Computed values

r2SCAN predicts that an O atom (bonded to 1 In, 1 Ga and 1 Zn; 2.75 Å from the defect) at an O vacancy holding two H (charge 0; as two H on metals; the missing O was bonded to 4 In; nearest metals In at 1.9 Å, In at 2.4 Å, In at 2.6 Å, In at 3.5 Å and In at 3.6 Å) in a-InGaZnO (In:Ga:Zn = 2:1:1) (remark: such values missed their lab check; a learned potential made the glass; includes a lasting rearrangement of the glass) has a ¹⁷O C_Q of 2.48 MHz and an asymmetry parameter η of the electric field gradient tensor of 0.46.
transition-state theory on rev-vdW-DF2//r2SCAN+rVV10 gives the reaction Bi (second layer) + Si (top layer) → Bi (top layer) + Si (second layer) (direct exchange between the top two layers; the two bonded atoms swap places directly, with no adatom or vacancy to help) on clean Si(001)-2×1, strained by −3.0% in its plane (2.22 nm² cell) (remark: not checked against measurements) a log10 k_int (k_int in s⁻¹, from an intermediate) at 400 °C of 9.7, a log10 k_int (k_int in s⁻¹, from an intermediate) at 600 °C of 10.5, a log10 k_int (k_int in s⁻¹, from an intermediate) at 800 °C of 10.9 and a log10 k_int (k_int in s⁻¹, from an intermediate) at 1000 °C of 11.3.
HSE06 on r2SCAN geometries predicts that an In atom (bonded to 6 O; 3.65 Å from the defect) at an O vacancy holding two H (charge 0; as two H on metals; the missing O was bonded to 3 In and 1 Zn; nearest metals In at 2.1 Å, In at 2.3 Å, Zn at 2.3 Å, In at 2.4 Å and Zn at 2.9 Å) in amorphous form of InGaZnO4 (remark: such values missed their lab check, which had only other elements; a learned potential made the glass; includes a lasting rearrangement of the glass) has a ¹¹⁵In C_Q of -348 MHz.
r2SCAN+rVV10//rev-vdW-DF2 gives the surface reaction CHC(CH)CH(ad) → CHCCH(ad) + CH(ad) on Si-terminated MoSi2(10-11) (hexagonal phase) (remark: not checked against measurements) a reaction energy with each species adsorbed separately of -0.12 eV.
RPBE//rev-vdW-DF2 gives CH3CH2C(O)CHCHCHCH on the (111) surface of rhodium (remark: the same calculation in rev-vdW-DF2 missed its lab check) a reaction energy to form it from the gases CH4, H2O and H2 of 8.38 eV.
rev-vdW-DF2 predicts that SiH3CH2CHCH2* ⟶ SiH2CH2CHCH2* + H* at the Ni-terminated (100) facet of δ-phase Ni2Si (lattice constants b < a < c) (remark: not checked against measurements) has a reaction energy with each species adsorbed separately of -0.26 eV.
transition-state theory on ωB97M-V//r2SCAN+rVV10 gives the reaction O-H* + Ru(EtCp)(NC4H4) → O-Ru(EtCp)* + pyrrole (Ru(EtCp)(NC4H4) = (ethylcyclopentadienyl)(pyrrolyl)ruthenium) at a full inhibitor layer of bis(dimethylamino)dimethylsilane (bound by SiMe2(NMe2)2 + H* → SiC4H12N* + C2H7N; 0.7 per nm²) on methylated amorphous SiO2 (a model of SiOCH), with 2.8 Si-CH3 and 1.4 OH per nm² (1.45 nm² cell, gas at 10 Pa) (remark: not checked against measurements; one patch of a glass that a learned potential made; the slab may have a lower form; with estimated vibrations) an E_a,des of the gaseous product at 250 °C (Arrhenius) of 0.64 eV and a log10 of the desorption rate constant of the gaseous product in s⁻¹ at 250 °C of 11.3.
LAK ΔSCF on r2SCAN geometries gives an O atom (neighbours Ga at 1.82 Å (which has 4 O), Ga at 1.91 Å (5 O), Ga at 1.93 Å (5 O); 2.64 Å from the defect) at an O vacancy (charge +2; the missing O was bonded to 3 Ga; nearest metals Ga at 2.6 Å, Ga at 2.8 Å, Ga at 2.8 Å, Ga at 3.0 Å and Ga at 3.2 Å) in amorphous Ga2O3 (remark: not checked against measurements; a learned potential made the glass; without the cell's charged background, about 0.2 eV higher per unit of positive charge) an O 1s XPS binding energy shift vs. the mean over O atoms in the defect-free film of 0.31 eV.
r2SCAN predicts that an In atom (bonded to 5 O and 1 H; to 5 O without the defect; 1.95 Å from the defect) at an O vacancy holding two H (charge 0; as two H on metals; the missing O was bonded to 3 In and 1 Zn; nearest metals In at 2.1 Å, In at 2.2 Å, Zn at 2.3 Å, In at 3.1 Å and In at 3.2 Å) in a-InGaZnO (In:Ga:Zn = 10:1:1) (remark: not checked against measurements; a learned potential made the glass; with the core hole its sign may differ) has an In 1s XPS binding energy shift (initial-state approximation) referenced to the mean of all In sites in the defect-free film of 0.22 eV and an In 1s BE shift (initial state only, same atom, defective minus pristine) of 0.40 eV.
r2SCAN-D4//ωB97X-D3(BJ) predicts that the polar dissociation of an isolated TiHF2 molecule to TiHF⁺ and F⁻ by electron impact (remark: not checked against measurements) has a thermochemical reaction threshold ΔE(0 K) of 10.82 eV.
r2SCAN with semicore states gives an O atom (bonded to 1 Ga and 2 Zn at 1.84 to 1.98 Å) in a-InGaZnO (In:Ga:Zn = 1:3:6) (quenched sample no. 3, free of defects) (remark: such values missed their lab check; a learned potential made the glass) a ¹⁷O C_Q of 4.19 MHz.
r2SCAN+rVV10 on rev-vdW-DF2 geometries predicts that an ordered monolayer of the thiol C11H24S (R-SH → RS* + ½ H2, R = undecyl) on bare Co(0001) substrate (molecules packed at 4.76 per nm², 1 to a cell) (remark: not checked against measurements) has a reaction energy per molecule relative to the uncoated surface and gas-phase molecules (negative = favorable) of -2.56 eV and a substrate work function before coating of 5.09 eV.
r2SCAN-D4//ωB97X-D3(BJ) predicts that the gas-phase dissociative ionization e⁻ + ScCl2(NEtMe) → ScCl2⁺ + NEtMe + 2 e⁻ (remark: not checked against measurements) has a thermochemical reaction threshold ΔE(0 K) of 10.72 eV.
r2SCAN + a wind-force scattering model gives the migration of a substitutional Ru impurity atom into a neighboring V_Ta in Ta [Im-3m, no. 229] (d = 2.86 Å, Δ(x, y, z) = (0.5, 0.5, 0.5) in fractional coordinates) (remark: this method missed its lab check; its sign is often wrong in transition metals) a K (= Z*_w·ρ, j ∥ jump direction, negative along the electron flow) of 91 uOhm cm.
rev-vdW-DF2 gives Ru(Me-amd)(CO)2 adsorbed on Al-terminated RuAl(100) (Me-amd: N,N'-dimethylacetamidinate) (remark: some starts fell apart, so it may be short-lived) a minimum adsorbate–surface Ru–Al distance of 2.45 Å, a shortest Ru_ads–Ru_surf distance of 3.06 Å, a minimum adsorbate–surface N–Al distance of 2.01 Å, a minimum adsorbate–surface C–Ru distance of 2.12 Å, a minimum adsorbate–surface C–Al distance of 2.17 Å and a minimum adsorbate–surface O–Al distance of 2.07 Å.
HSE06 gives a nitrogen–gallium divacancy in hexagonal GaN (charge -1, spin 1/2, about C1 symmetry, nucleus: N with 4 Ga at 1.94 to 1.96 Å, 2.97 Å from the atom with the most spin) a ¹⁴N HFC principal value A_ii (lowest in magnitude) of 2.43 MHz, a ¹⁴N principal hyperfine coupling constant (middle by magnitude) of 2.44 MHz, an A(¹⁴N) principal value (largest in magnitude) of 8.52 MHz and a core polarisation term of the ¹⁴N isotropic HFCC of -1.90 MHz.
DD-RSH-CAM predicts that a F interstitial in 4H-SiC [P6_3mc, no. 186] (remark: a lower state may be missing; this method missed its lab check) has a highest stable charge state of 1 e and a minimum stable charge q_min of -1 e.
r2SCAN+rVV10 predicts that HBr-modified wurtzite ZnO(10-10) (8.9 molecules/nm² adsorbed on the clean surface) (simulation cell with a 1.34 nm² cross-section parallel to the surface) (remark: a rebuilt layer, which a real surface needn't reach; from a provisional projection) has an avg. Br-Zn ICOHP (added Br bonded to 1 Zn, ≥1 of them over 0.6 Å above it) of -1.94 eV and an average Br-Zn bond order (ICOBI) for added Br bonded to 1 Zn (at least one of them more than 0.6 Å above the Br) of 0.34.
r2SCAN+rVV10//rev-vdW-DF2 gives a layer of surface-bound NH2 on (131)-oriented C54-TiSi2 with silicon–titanium termination (unit cell with a < b < c) (1.11 nm² of surface per periodic cell) (remark: not checked against measurements) an adlayer formation energy per adsorbate at 0.9/nm², with gaseous NH3 and H2 as reference states of -1.17 eV, an adlayer formation energy per adsorbate at 3.6/nm², with gaseous NH3 and H2 as reference states of -1.03 eV, an adlayer formation energy per adsorbate at 5.4/nm², with gaseous NH3 and H2 as reference states of -0.95 eV, an adlayer formation energy per adsorbate at 7.2/nm², with gaseous NH3 and H2 as reference states of -0.83 eV, an adlayer formation energy per adsorbate at 9.0/nm², with gaseous NH3 and H2 as reference states of -0.76 eV and an adlayer formation energy per adsorbate at 10.9/nm², with gaseous NH3 and H2 as reference states of -0.63 eV.
LAK predicts that substitutional N_O in the O-enriched (+5.6 O/nm²) Mo(110)/m-HfO2(010)/Mo(110) junction (in monoclinic HfO2, 4.5 Å from the outermost electrode layer at interface 1, site with 3 Hf nearest neighbours, areal density 9.4×10¹³ cm⁻²) (remark: one site in one model; not checked against measurements) has an E^f at E_F of the metal electrode, vs. N2 and O2 molecules of 3.72 eV.
RPBE on rescaled r2SCAN geometries predicts that vacancy-trapped oxygen in Nb [Im-3m, no. 229] (remark: not checked against measurements) has a log₁₀ c_v for 50% O trapping at 100 °C (c_v in vacancies per host atom) of -11.2, a log₁₀ c_v for 50% O trapping at 400 °C (c_v in vacancies per host atom) of -6.4 and a log₁₀ c_v for 50% O trapping at 800 °C (c_v in vacancies per host atom) of -4.1.
ωB97M-V//ωB97X-D3(BJ) gives the gas-phase dissociation HNsBu2⁺ → NsBu2 + H⁺ (parent molecule: di-sec-butylamine) (remark: not checked against measurements) a fragmentation energy at 0 K of 9.75 eV.
HSE06 ΔSCF on r2SCAN+rVV10 geometries predicts that an F atom (bonded to W) of intact adsorbed WF6 on hydroxylated α-Al2O3 (0001) facet with bridge-bonded OH at a surface concentration of 15.3/nm² (surface coverage 0.73 nm⁻²) (remark: not checked against measurements; a bond of the surface opens; less sure, as electrons probably drifted into a level that the hole pulls down) has a F 1s XPS chemical shift referenced to the F atom bonded to W in the free WF6 molecule of -3.36 eV.
HSE06 ΔSCF on r2SCAN+rVV10 geometries predicts that a C atom (bonded to H, 2 C and Ru; one of 4 alike) of intact adsorbed tricarbonyl(1,3-cyclohexadiene)ruthenium on OH-terminated m-HfO2(-111) (terminal OH: 2.3 nm⁻², bridging OH: 2.3 nm⁻²) (surface coverage 0.76 nm⁻²) (remark: its lab check passed, but had no case like this) has a C 1s binding energy (referenced to the vacuum level of the adsorbate-free surface, calibrated to one measured line) of 289.95 eV.